According to DFT-PBEsol, the band of the bend of OH bonded to Hf and Si (mixed with the bend of OH bonded to Hf; Hf-O stretch of OH bonded to Hf; the lower in wavenumber of 2 such; 2 modes per cell) at the reacting site before the step Hf-O-H* + SiMe3(NMe2) → Hf-O-SiMe3* + HNMe2 (earlier: HfCl4 binds at O-H and loses Cl as HCl, then H2O replaces the grafted group's Cl with OH, releasing HCl (three times)) on α-cristobalite SiO<sub>2</sub>(101) slab bearing 4.9 single silanols (≡Si-OH) per square nanometer of surface (1.6 nm² supercell) (remark: such values missed their lab check in r2SCAN+rVV10; less sure, as it couples to atoms that were held) has an intensity-weighted band center in the harmonic approximation of 542 cm^-1.